DFT results

Task: estimate the r2SCAN result for substitutional Sn on the Ni site (Sn_{Ni}) (site 1 of 2) in MgNi₂IrO₆ (R3, rhombohedral) (substituted fraction x = 1/8) (remark: doubtful).
Answer: substitution energy -1.72 eV

Q: What does HSE06 give for substitutional Al on the Ge site (Al_{Ge}) in Pd₆Ge₂As (P31m, trigonal) (substituted fraction x = 1/12)?
A: The substitution energy is -1.24 eV.

Task: estimate the PBEsol result for substitutional Pb on the Sb site (Pb_{Sb}) (4-fold site) in Ba₂Cu₄AsSb₃ (C222, orthorhombic) (substituted fraction x = 1/9).
Answer: substitution energy 0.59 eV

Q: What does HSE06 give for substitutional Mo on the W site (Mo_{W}) (6-fold site) in a sheet of WSTe (substituted fraction x = 1/12) (remark: doubtful: it includes the strain energy of another functional's geometry)?
A: The substitution energy is -0.40 eV.

Q: What does PBEsol give for substitutional Pb on the Ag site (Pb_{Ag}) (6-fold site) in Ag₂S (Cmcm, orthorhombic) (substituted fraction x = 1/16)?
A: The substitution energy is 0.22 eV.

Q: What does MACE-MPA-0 (machine-learned potential) give for S substituting for O (3-fold site) in CaH12O6Cl2 (P321) (1 in 12)?
A: The substitution energy is 3.64 eV.

Q: What does SevenNet-l3i5 (machine-learned potential) give for Ni substituting for Rh (14-fold site) in Y2Rh5As2 (P4/mmm) (1 in 20)?
A: The substitution energy is 0.54 eV.

Q: What does SevenNet-0 (machine-learned potential) give for substitutional Ti on the W site (Ti_{W}) in WMo₅Al₂ (P-4m2, tetragonal) (substituted fraction x = 1/4)?
A: The substitution energy is -0.84 eV.